Computed values

PBEsol+D3(BJ) gives a neutral O vacancy defect (site 1 of 4) in orthorhombic B₂Ga₂O₇Sr in Cmcm (48-atom cell, from the pure elements) (remark: doubtful: it includes the strain energy of another functional's geometry) a formation energy of 5.6 eV.

r2SCAN+SOC gives a neutral Tl vacancy in Tl2Hg3Se4 in C2/c (36-atom cell, from the pure elements) (remark: doubtful: it includes the strain energy of another functional's geometry) a formation energy of 1.7 eV.

r2SCAN gives a neutral Sn vacancy in V3Sn in P4/mmm (32-atom cell, V-rich) a formation energy of 3.1 eV.

LDA gives a neutral Mg vacancy in MgPb2SSe2 in P3m1 (24-atom cell, from the pure elements) a formation energy of 3.4 eV.

MACE-MPA-0 (machine-learned potential) gives a neutral Al antisite on the B site (site 2 of 2) in johachidolite AlB₃CaO₇ (48-atom cell, from the pure elements) a formation energy of 0.2 eV.

optB88-vdW predicts that a neutral La vacancy defect (next to 6 Ag and 1 Pd) in orthorhombic Ag₃La₄Pd in Pmm2 (32-atom cell, from the pure elements) (remark: doubtful: it includes the strain energy of another functional's geometry) has a formation energy of 2.0 eV.

PET-OMAD-S (machine-learned potential) gives neutral H at an interstitial site in hexagonal Nb₂TiZn₆ in P6/mmm (27-atom cell, from the pure elements) a formation energy of 0.2 eV.

r2SCAN+SOC predicts that a neutral Ga vacancy defect (next to 2 Ga) in triclinic Ca₃Ga₃Si in P1̄ (28-atom cell, from the pure elements) (remark: doubtful: it includes the strain energy of another functional's geometry) has a formation energy of 1.5 eV.

TM predicts that a neutral Sb vacancy defect (site 1 of 3) in orthorhombic Au₅Sb₃ in Pmm2 (32-atom cell, Au-rich) (remark: doubtful: it includes the strain energy of another functional's geometry) has a formation energy of 0.5 eV.

LDA predicts that a neutral Li vacancy defect in tetragonal lithium metagallate in I4̄2d (32-atom cell, from the pure elements) (remark: doubtful: it includes the strain energy of another functional's geometry) has a formation energy of 5.7 eV.

PBEsol predicts that a neutral O vacancy defect (3-fold site) in monoclinic lithium cobalt(II) phosphate in C2/c (42-atom cell, from the pure elements) has a formation energy of 4.4 eV.

r2SCAN+SOC gives a neutral N interstitial in Y9Al3N2 in P-3m1 (28-atom cell, from the pure elements) (remark: doubtful: it includes the strain energy of another functional's geometry) a formation energy of -5.0 eV.